Calculated properties

CrNa₄SbO₆ (space group C2, no. 5) by HSE06, on the structure from r2SCAN+U, of the electrons alone, at long wavelengths -> linear birefringence 0.184, index of refraction 1.805
hexagonal yttrium monoaluminate by r2SCAN, of the electrons alone, at long wavelengths -> linear birefringence 0.048, index of refraction 1.883 [experiment: YAlO3 (Pnma): size of the birefringence 0.017 (single crystal, at 589 nm), refractive index 1.95]